Computed values

crystal  case  theory  remark  result
the gas-phase reaction SiMe3(nPr) → SiHMe3 + propene  -  PBE0-D3(BJ)  -  magnitude of the transition state's imaginary frequency 650 cm-1; C-H distance in the transition state (breaking bond) 1.731 Å; Si-C distance in the transition state (breaking bond) 2.305 Å; Si-H distance in the transition state (forming bond) 1.628 Å
gas-phase reaction Cd(OEt)2 → Cd(OH)(OEt) + C2H4  -  PBE0-D3(BJ)  -  magnitude of the transition state's imaginary frequency 1168 cm-1; C-H distance in the transition state (breaking bond) 1.636 Å; O-C distance in the transition state (breaking bond) 1.583 Å; O-H distance in the transition state (forming bond) 1.100 Å
gas-phase reaction InEt2(hmds) + HF → InEtF(hmds) + C2H6  hmds: bis(trimethylsilyl)amido  PBE0-D3(BJ)  -  magnitude of the transition state's imaginary frequency 854 cm-1; F-H distance in the transition state (breaking bond) 1.114 Å; In-C distance in the transition state (breaking bond) 2.362 Å; C-H distance in the transition state (forming bond) 1.471 Å; In-F distance in the transition state (forming bond) 2.301 Å
gas-phase reaction TaEtCl4 → TaHCl4 + C2H4  -  PBE0-D3(BJ)  -  magnitude of the transition state's imaginary frequency 110 cm-1; C-H distance in the transition state (breaking bond) 1.883 Å; Ta-C distance in the transition state (breaking bond) 2.565 Å; Ta-H distance in the transition state (forming bond) 1.761 Å
the gas-phase reaction Ir(thd)(cod) + H2 → IrH(cod) + Hthd  cod: 1,5-cyclooctadiene, thd: 2,2,6,6-tetramethyl-3,5-heptanedionato  ωB97M-V  -  magnitude of the transition state's imaginary frequency 707 cm-1; H-H distance in the transition state (breaking bond) 0.945 Å; Ir-O distance in the transition state (breaking bond) 3.053 Å; O-H distance in the transition state (forming bond) 1.398 Å; Ir-H distance in the transition state (forming bond) 1.708 Å
gas-phase reaction W(OEt)5 → WH(OEt)4 + MeCHO  -  PBE0-D3(BJ)  -  magnitude of the transition state's imaginary frequency 126 cm-1; C-H distance in the transition state (breaking bond) 2.091 Å; W-O distance in the transition state (breaking bond) 2.218 Å; W-H distance in the transition state (forming bond) 1.761 Å
the gas-phase reaction PH2(NH2) → PH + NH3  -  PBE0-D3(BJ)  -  magnitude of the transition state's imaginary frequency 1585 cm-1; P-H distance in the transition state (breaking bond) 1.591 Å; P-N distance in the transition state (breaking bond) 1.923 Å; N-H distance in the transition state (forming bond) 1.276 Å
the gas-phase reaction ZrEt4 → ZrHEt3 + C2H4  -  ωB97M-V  -  magnitude of the transition state's imaginary frequency 111 cm-1; C-H distance in the transition state (breaking bond) 2.031 Å; Zr-C distance in the transition state (breaking bond) 2.560 Å; Zr-H distance in the transition state (forming bond) 1.890 Å
gas-phase reaction Mg(nPr)2 → MgH(nPr) + propene  -  PBE0-D3(BJ)  -  magnitude of the transition state's imaginary frequency 725 cm-1; C-H distance in the transition state (breaking bond) 1.725 Å; Mg-C distance in the transition state (breaking bond) 2.242 Å; Mg-H distance in the transition state (forming bond) 1.798 Å
the gas-phase reaction Zr(NHtBu)(NMe2)3 → Zr(NH2)(NMe2)3 + Me2C=CH2  -  PBE0-D3(BJ)  -  magnitude of the transition state's imaginary frequency 1001 cm-1; C-H distance in the transition state (breaking bond) 1.699 Å; N-C distance in the transition state (breaking bond) 1.549 Å; N-H distance in the transition state (forming bond) 1.142 Å
gas-phase reaction RhO2 → Rh + O2  -  PBE0-D3(BJ)  -  magnitude of the transition state's imaginary frequency 642 cm-1; shortest Rh-O distance in the transition state (breaking bond) 1.749 Å; longest Rh-O distance in the transition state (breaking bond) 1.955 Å; O-O distance in the transition state (forming bond) 1.841 Å
the gas-phase reaction Co(iPr-amd)2 → Co(iPr-amd)(CH3) + CH3CH(CH3)NCNCH(CH3)CH3  iPr-amd: N,N'-diisopropylacetamidinate  PBE0-D3(BJ)  a bond opens before this saddle, over an unknown barrier  magnitude of the transition state's imaginary frequency 404 cm-1; C-C distance in the transition state (breaking bond) 2.218 Å; Co-N distance in the transition state (breaking bond) 3.621 Å; Co-C distance in the transition state (forming bond) 2.128 Å